Computed values

WC run on Pb2AlNbO6 [Fm-3m] finished: hole effective mass m_h* harmonically averaged over directions = 0.422 m0
HSE run on MgCd2Zn4Te7 [R3m], +1.5% biaxial strain in the (0001) plane, other dimensions held finished: calculated E_g (direct) = 1.697 eV